r2SCAN predicts that HfZr2PtS8 (space group C2/m, No. 12) has a bulk elastic modulus of 45 GPa.
MACE-MPA-0 (machine-learned potential) predicts that Cd4HgZnTe6 (space group P3m1, No. 156) has a bulk elastic modulus of 35 GPa.
PBEsol gives CdHgSeTe (space group R3m, No. 160) a bulk elastic modulus of 46 GPa.
EAM (force field) predicts that CoNiAg4 (space group P4/mmm, No. 123) has a bulk elastic modulus of 121 GPa.
PBEsol predicts that Cd3HgS2Se2 (space group P3m1, No. 156) has a bulk elastic modulus of 56 GPa.
PET-OMat-S (machine-learned potential) predicts that MoVC2 (space group P6_3/mmc, No. 194) has a bulk elastic modulus of 315 GPa.
SevenNet-l3i5 (machine-learned potential) gives ordered Hg0.5Zn0.5S (space group Pmn2_1, No. 31) a bulk elastic modulus of 57 GPa.
PBEsol gives Co4NiPtGa6 (space group I4/mmm, No. 139) a bulk elastic modulus of 195 GPa.
PBEsol predicts that Rb4HCl2Br (space group P2/m, No. 10) has a bulk elastic modulus of 14 GPa.
PBEsol gives LaNbS4 (space group C2/c) a bulk elastic modulus of 73 GPa.
rev-vdW-DF2 gives GaSi2HS (space group P3m1) a bulk elastic modulus of 32 GPa.
PBEsol predicts that MgMoCu2 (space group P4/mmm, No. 123) has a bulk elastic modulus of 133 GPa.
PET-MAD-S 1.6 (machine-learned potential) gives Cs2CdTe2 (space group Ibam, No. 72) a bulk elastic modulus of 15 GPa.
PBEsol+U+D3(BJ)-ATM gives VAsO5 (space group P4/nmm) a bulk elastic modulus of 64 GPa.
PBEsol gives GaAlS2Se (space group Cm) a bulk elastic modulus of 33 GPa.
HSE12 gives LaPtTe (space group P-6m2, No. 187) a bulk elastic modulus of 95 GPa.
PET-MAD-S 1.6 (machine-learned potential) predicts that RhCu5 (space group Cmmm, No. 65) has a bulk elastic modulus of 149 GPa.
LDA gives Li2Sr2PAs (space group P-6m2, No. 187) a bulk elastic modulus of 49 GPa.
PBEsol gives Cs2ZnPbCl6 (space group Fm-3m, No. 225) a bulk elastic modulus of 33 GPa.
PBEsol predicts that AgCd2AlS4 (space group I-42m, No. 121) has a bulk elastic modulus of 67 GPa.
PET-MAD-S 1.6 (machine-learned potential) predicts that ordered MoGe0.2Si0.8 (space group P4/mmm, No. 123) has a bulk elastic modulus of 200 GPa.
MACE-MPA-0 (machine-learned potential) gives PtCu2Al (space group I-4m2, No. 119) a bulk elastic modulus of 158 GPa.
PBEsol gives Na3Ba2CaP2As (space group Amm2) a bulk elastic modulus of 38 GPa.
optB88-vdW gives Ti2S2SeTe (space group P3m1, No. 156) a bulk elastic modulus of 38 GPa.